DFT results

Calculations on the reaction Mo(cht)(CO)3 → C10H7MoO3* + H* (by C-H scission, on the surface's metal atoms; Mo(cht)(CO)3 = tricarbonyl(cycloheptatriene)molybdenum) at a full inhibitor layer of pyridine (bound by pyridine → C5H4N* + ½ H2; 4.5 per nm²) on bare TiN(100) (1.78 nm² cell) with rev-vdW-DF2//r2SCAN+rVV10 (remark: not checked against measurements; a higher saddle may lie on the way; its electronic state is in doubt) yield an E_a from the adsorbed state of 3.28 eV.

With r2SCAN+rVV10, we obtain for the reaction Ru(cymene)(chd·H)* + H2 → RuH(cymene)* + chd·H2 on β-Si3N4(0001) with 6.0 OH and 6.0 NH per nm², carrying the product of O-H* + Ru(cymene)(chd) → O-Ru(cymene)(chd·H)* (1.50 nm² cell) (remark: not checked against measurements; a lower path may exist; the saddle may be that of another motion; the slab has a lower form) an E_a from the adsorbed state of 0.66 eV and an E_TS relative to the separated reactants of 0.57 eV.